DFT results

Compound	Symmetry	Case	Theory	Remark	Highest zone-center phonon frequency [cm-1]
B2 RuTa	-	-	DFT-PBEsol	without LO-TO splitting	144
AlCo₂Ir	P4/mmm	-	SevenNet-0 (machine-learned potential)	doubtful: it relaxed to a cell whose proportions differ from the given one's by over 8%; without LO-TO splitting	358
cubic cesium lead trifluoride	-	-1% biaxial strain in the (001) plane	DFT (LDA)	without LO-TO splitting	276
AgCuAl2	P-6m2	-1.5% biaxial strain in the (0001) plane	DFT-PBEsol	without LO-TO splitting	296
Sr2TiPbO6	I4/m	-	MACE-MPA-0 (machine-learned potential)	without LO-TO splitting	704
CsCuI₃	P6₃/mmc	-	DFT-PBE	without LO-TO splitting	111
Ga6SeS5	Cm	-	SevenNet-l3i5+D3(BJ) (machine-learned potential)	without LO-TO splitting	325
In3B2N5	R3m	-	DFT-PBE	without LO-TO splitting	1232